First-principles data

With RPA+ on HSE06's orbitals, we obtain for O diffusing interstitially in zinc-blende GaAs (neutral charge state) a migration energy for three-dimensional diffusion of 1.67 eV.
With r2SCAN, we obtain for Au diffusing interstitially in wurtzite GaN (1+ charge state) (remark: this method missed its lab check) a migration energy within the (0 0 1) plane of 1.09 eV.
Calculations on Mg vacancy (V_Mg) diffusion in orthorhombic MgSiN₂ (ion charge: 2, path: the easiest) with r2SCAN on a learned potential's paths yield an activation barrier for hopping of 0.58 eV.
With r2SCAN, we obtain for Sn diffusing interstitially in bixbyite Sc₂O₃ (neutral charge state) a migration barrier in all three dimensions of 2.50 eV.
Calculations on W diffusing interstitially in zinc-blende BN (2+ charge state) with CCSD(T) embedded in RPA+ (remark: r2SCAN's value in the smaller cell, where this and the later corrections are taken, differs from the larger cell's by 0.29 eV; this method missed its lab check) yield a migration energy for three-dimensional diffusion of 2.10 eV.
With HSE06, we obtain for Cu diffusing interstitially in garnet Y₃Al₅O₁₂ (1+ charge state) a migration barrier in all three dimensions of 0.40 eV.
With r2SCAN, we obtain for Cr diffusing interstitially in rock-salt MgO (3+ charge state, unpaired electrons: 3) (remark: 1 of the search's elastic bands or relaxations gave no result, which could hide a lower path; In r2SCAN a form with the displaced host atom further from the guest, or the host further rearranged, lies up to 0.8 eV below the lowest compact form) a migration barrier in all three dimensions of 1.50 eV.
Calculations on Be diffusing interstitially in zinc-blende BAs (2+ charge state) with HSE06 yield a migration barrier in all three dimensions of 1.28 eV.